Simulation summary

- monoclinic K7RbH2Cl2Br4 (Cm, monoclinic): LDA (remark: doubtful: it includes the strain energy of another functional's geometry) mixing energy relative to K4HClBr2 and Rb4HClBr2 in the P2/m structure 3.507 meV atom⁻¹
- hexagonal La2RuIr3 intermetallic (P6_3/mmc, hexagonal): PBEsol bulk modulus K 186 GPa
- Au5Cu intermetallic, (010) film, film thickness ca. 8 Å, Miller–Bravais indices {11-20} in the hexagonal parent, Pd substitution at the outermost Au positions: r²SCAN electronic density of states near the Fermi level (within about 0.2 eV) 0.387 states/eV per atom
- L12 InPt3: r²SCAN electronic density of states near the Fermi level (within about 0.4 eV) 0.654 states/eV per atom
- trigonal Ag3NaK2C6N6 (P-31m, trigonal), neutral interstitial Ag, 54-atom host supercell, chemical potentials taken from the elemental phases: LDA (remark: doubtful: it includes the strain energy of another functional's geometry) energy of formation 1.61 eV
- LaAgOSe (P4/nmm): r2SCAN+D3(BJ)-ATM cell volume per atom 19.8 Å^3/atom
- monoclinic Bi2AgS3Cl (P2_1/m, monoclinic), (010)-oriented surface, slab thickness = 6.0 Å: PET-OMat-S (machine-learned potential) surface formation energy 0.39 J/m2
- orthorhombic CaMgGe (calcium magnesium germanide) (Pnma, orthorhombic), (100)-oriented surface, slab thickness = 11.1 Å: r2SCAN+rVV10 surface formation energy 1.01 J/m2